{"compound": "reaction 2 TaBr5(g) + 13/2 [AlH(CH3)2]2(g) → Ta2Al(s) + 5 Al(CH3)3(g) + 4 Al(CH3)2Br(g) + 3 Al(CH3)Br2(g) + 13/2 H2(g)", "method": "ωB97M(2) with measured sublimation enthalpies and rev-vdW-DF2's formation energy of the solid", "remark": "the same calculation in ωB97M-V missed its lab check", "reaction enthalpy at 298 K [eV]": -0.78}